cubic Li3Cu in Fm-3m | PBEsol | ρ 2.38 g cm⁻³ | density of states at the Fermi level 0.39 per eV per atom
trigonal Li9Ir8Al19 in P-31m | r2SCAN | ρ 7.11 g cm⁻³ | energy above the lowest-energy combination of other phases 2 meV atom⁻¹ | cohesive energy per atom 4.60 eV/atom | density of states at the Fermi level 0.28 per eV per atom
cubic Mg2Ni21B6 in Fm-3m | r2SCAN | ρ 7.90 g cm⁻³ | energy above the lowest-energy combination of other phases -9 meV atom⁻¹ | cohesive energy per atom 5.04 eV/atom | density of states at the Fermi level 0.58 per eV per atom
Al2Cr3O12 in R-3 | r2SCAN | ρ 2.82 g cm⁻³ | energy above the lowest-energy combination of other phases -46 meV atom⁻¹ | cohesive energy per atom 5.25 eV/atom
Ir3Sb2Te6 in R-3 | r2SCAN | ρ 9.55 g cm⁻³ | energy above the lowest-energy combination of other phases 78 meV atom⁻¹ | cohesive energy per atom 3.94 eV/atom | density of states at the Fermi level 0.85 per eV per atom
rhombohedral Lu2Sc2O4(OH)2Se in R-3m | vdW-DF-cx | ρ 6.51 g cm⁻³ | energy above the lowest-energy combination of other phases 89 meV atom⁻¹
hexagonal Ti4WC4N in P6_3/mmc | r2SCAN | ρ 7.27 g cm⁻³ | energy above the lowest-energy combination of other phases 13 meV atom⁻¹ | cohesive energy per atom 7.23 eV/atom | density of states at the Fermi level 0.25 per eV per atom
cubic Ti7CuC6N2 in Fm-3m | r2SCAN | ρ 5.22 g cm⁻³ | cohesive energy per atom 6.60 eV/atom | density of states at the Fermi level 0.236 per eV per atom
tetragonal aluminum antimonate in P-42_1m | r2SCAN+rVV10 | ρ 5.79 g cm⁻³ | energy above the lowest-energy combination of other phases -107 meV atom⁻¹ | cohesive energy per atom 5.37 eV/atom
hexagonal La3SnN in P6_3/mmc | r2SCAN | ρ 6.75 g cm⁻³ | cohesive energy per atom 5.08 eV/atom | density of states at the Fermi level 0.551 per eV per atom
rhombohedral SrLa2Y5NiBi6S2 in R3m | r2SCAN+rVV10 | ρ 7.36 g cm⁻³ | energy above the lowest-energy combination of other phases 41 meV atom⁻¹ | cohesive energy per atom 4.81 eV/atom | density of states at the Fermi level 0.20 per eV per atom
tetragonal Cu2MgAl3PS5 in P-4 | r2SCAN | ρ 3.03 g cm⁻³ | energy above the lowest-energy combination of other phases 18 meV atom⁻¹ | cohesive energy per atom 4.24 eV/atom
Tl(SO4)F in C2/c | r2SCAN+rVV10 | ρ 5.43 g cm⁻³ | energy above the lowest-energy combination of other phases 3 meV atom⁻¹ | cohesive energy per atom 3.95 eV/atom
monoclinic Sc6SbSe3 in P2_1/m | r2SCAN | ρ 4.66 g cm⁻³ | energy above the lowest-energy combination of other phases 94 meV atom⁻¹ | cohesive energy per atom 4.71 eV/atom | density of states at the Fermi level 0.61 per eV per atom
hexagonal tantalum disulfide in P-62c | r2SCAN+rVV10 | ρ 6.67 g cm⁻³ | energy above the lowest-energy combination of other phases 13 meV atom⁻¹ | cohesive energy per atom 6.03 eV/atom | density of states at the Fermi level 0.45 per eV per atom; vs measured: TaS2 (hexagonal): density 6.86 g/cm³ (298 K); TaS2 (phase not stated): cohesive energy 5.87 eV per atom
TaW2C3 in P63/mmc | r2SCAN | ρ 15.27 g cm⁻³ | energy above the lowest-energy combination of other phases 107 meV atom⁻¹ | cohesive energy per atom 8.03 eV/atom | density of states at the Fermi level 0.31 per eV per atom